Cu3FeTa4 (P4/mmm, no. 123) / r2SCAN / average DOS within approximately ±0.2 eV of the Fermi level 1.002 states/eV per atom / Voigt–Reuss–Hill shear modulus 48.15 GPa / VRH-averaged elastic modulus E 133.8 GPa / elastic modulus C11 237.8 GPa / elastic modulus C12 199.0 GPa / elastic modulus C13 170.5 GPa
Sn4B2TeSe (P-6m2) / MS1 / average DOS within approximately ±0.2 eV of the Fermi level 0.319 states/eV per atom
La3In4Ge2 (C2/m), -1.5% biaxial strain in the (001) plane / PBEsol / average DOS within approximately ±0.2 eV of the Fermi level 0.393 states/eV per atom / strain energy per atom 6.599 meV atom⁻¹ / ⟨σ∥⟩ (tension positive) -2.750 GPa
HfZr3Pb2As2 (P3m1) / HSEsol / average DOS within approximately ±0.2 eV of the Fermi level 0.624 states/eV per atom